Ti4CO2N (P4/mmm, tetragonal) by GGA-PBEsol => energy of formation -2.03 eV per atom
Ba2Ir3O8 (C2/m, monoclinic) by MACE-MPA-0 (machine-learned potential) => energy of formation -1.56 eV per atom